Calculated properties

formula  system  method  remark  result
SiO₂/Si₀.₅Ge₀.₅(001) strained to Si  Si dangling bond (backed by two Si and one Ge, a centre of the Pb family) near the interface, 0.9 Å into the Si0.5Ge0.5 from interface 1, total charge 0, reaction: Si-F + H2O → Si-OH + HF  r²SCAN  one path at one site in one model; not checked against measurements  transition-state energy relative to the isolated neutral passivated site and gas-phase H₂O 0.85 eV; energy of the final configuration relative to an isolated uncharged passivated centre and one H₂O molecule in vacuum -0.09 eV
a Si dangling bond (backed by two Si and one O) near the interface of HfO2 on Si(001)  0.6 Å into the Si from interface 2, the lower (001) face of Si against HfO2, total charge 0, reaction: among the atoms of Si-F + H2O, a step that breaks Si-F, Hf-O, O-Hf, Hf-O and O-H and forms Si-O, O-Hf, O-H, Hf-F and Hf-O  r²SCAN+rVV10  one path at one site in one model; a more direct path may be much lower; an end point may not be fully relaxed; not checked against measurements  transition-state energy relative to the isolated neutral passivated site and gas-phase H₂O 0.53 eV